When AgTa4Se2 (#139) is calculated with a learned potential, on slabs that it relaxed and DFT didn't, the area-weighted surface energy of the Wulff shape (MLIP-relaxed slabs, no DFT relaxation) is 0.99 J/m², the area fraction of the dominant facet family in the Wulff shape (MLIP-relaxed slabs, no DFT relaxation) is 43 %, the equilibrium morphology flatness from MLFF-optimised slabs without DFT re-optimisation is 2.46, the elongation of the Wulff construction from slabs optimized with a machine learning interatomic potential but not with DFT is 1 and the Wulff shape sphericity (MLIP-relaxed slabs, no DFT relaxation) is 0.81. We ran DFT (PBEsol) on ordered HfGe0.5Si1.5 (#59) (compare: mixture) and found that its DFT energy gap at the PBEsol level is 0.00 eV. When the (11-2) surface of Zr3WReOsSi3 (Pm) is calculated with r2SCAN meta-GGA, the surface energy σ is 2.49 J/m². We ran PBE0 on TcSi23O48 (C2) and found that its density is 2.62 g/cc and its decomposition energy (negative if stable) is 49 meV per atom. We ran r²SCANh on NiBi2O6 (#136) (remark: the magnetic order is undecided) and found that its maximum local magnetic moment is 1.68 Bohr magnetons and its volume magnetization μ_0M is 0.00 T. We ran r2SCAN meta-GGA on Mn5Si2 (#92) and found that its calculated band gap E_g is 0.00 eV. We ran HSE06 hybrid DFT on W3Mg3La4O18 (#12) and found that its heat of formation is -2.91 eV per atom. When Ga2Co3Fe (#123) is calculated with r2SCAN meta-GGA, the maximum local magnetic moment is 3.07 Bohr magnetons, the volume magnetization μ_0M is 0.87 T, the absolute value of the spin polarization at E_F is 14 % and the energy of the lowest non-ferromagnetic order relative to the ferromagnetic state is 18 meV per magnetic atom. When C-site N in 3C-SiC is calculated with derived from HSE06, and from a hydrogen-like model (on r²SCAN+rVV10's band mass), and from the study of a defect (r²SCAN+rVV10, against HSE06's band edges), the formation energy of the donor in its ionized state for E_F at the bottom of the conduction band is 0.85 eV. When Y2Sr2O5 (#63) is calculated with r2SCAN meta-GGA, the density is 5.16 g/cc, the decomposition energy (negative if stable) is 42 meV per atom and the E_coh per atom is 6.32 eV per atom. We ran r2SCAN meta-GGA on TlYSe2 (R-3m) and found that its cell volume per atom is 29.1 Å³/atom. When Ba2AlSe3 (C2/m) is calculated with r²SCAN+rVV10, the cell volume per atom is 34.1 Å³/atom.